DFT results

## Ni2AgSn (Fm-3m)
PBEsol results
enthalpy of formation: -0.1 eV per atom

## W₂CrO₉ (P4/mmm, no. 123)
LAK results
remark: doubtful: it includes the strain energy of another functional's geometry
enthalpy of formation: -1.9 eV per atom

## YGa₅Al₂O₁₂ (R3, no. 146)
MACE-MPA-0 (machine-learned potential) results
enthalpy of formation: -2.4 eV per atom

## Dy₃NiCrSe₇ (P6₃, no. 173)
PBE results
enthalpy of formation: -1.5 eV per atom

## Sc₅In₂GaN₈ (Cm, no. 8)
PET-OMAD-S+D3(BJ) (machine-learned potential) results
enthalpy of formation: -1.4 eV per atom

## TiV₃O₈ (P2/m, no. 10)
LDA results
remark: doubtful: it includes the strain energy of another functional's geometry
enthalpy of formation: -2.8 eV per atom

## FeSi-type RuSi
revPBE results
remark: doubtful: it includes the strain energy of another functional's geometry
enthalpy of formation: -0.6 eV per atom
expt.: RuSi (phase not stated): formation enthalpy = -67 kJ/mol, or -0.347 eV/atom (298 K)

## Ga4SeS3 (P3m1)
PET-OMat-S+D3(BJ) (machine-learned potential) results
enthalpy of formation: -0.7 eV per atom

## MgHgZnTe₃ (P3m1, no. 156)
WC results
remark: doubtful: it includes the strain energy of another functional's geometry
enthalpy of formation: -0.3 eV per atom

## La₂GaAlS₆ (C2/m, no. 12)
LDA results
enthalpy of formation: -1.6 eV per atom

## Hg₂MgTe₃ (P3m1, no. 156)
PBE+D3(BJ) results
enthalpy of formation: -0.3 eV per atom

## RbAgSe (I4/mmm, no. 139)
SevenNet-0+D3(BJ) (machine-learned potential) results
enthalpy of formation: -0.6 eV per atom

## TaWCSi (C2/m, no. 12)
PBE results
remark: doubtful: it includes the strain energy of another functional's geometry
enthalpy of formation: -0.2 eV per atom

## InAlS₃ (P6₃/mmc, no. 194)
PBEsol results
enthalpy of formation: -0.8 eV per atom

## InAlNSb (P3m1, no. 156)
revTPSS results
remark: doubtful: it includes the strain energy of another functional's geometry
enthalpy of formation: 0.1 eV per atom

## PtNi3SiGe3 (Pm)
PBE results
enthalpy of formation: -0.4 eV per atom